| Crystal | Symmetry | Case | Theory | Remark | Isotropic ⁴⁷Ti hyperfine coupling a [MHz] |
|---|---|---|---|---|---|
| rutile TiO₂ | P4₂/mnm, tetragonal | Al–F complex (Al_Ti–F_O), charge -1, spin 1/2, about C1 symmetry, nucleus: Ti with 6 O at 1.98 to 2.04 Å, with the most spin | DD-PBE0 on HSE06 geometries | hardly checked against measurements for such a metal; much of the isotropic part may be the PAW potential's error; the orbital term is left out, and may be large | 21.9 |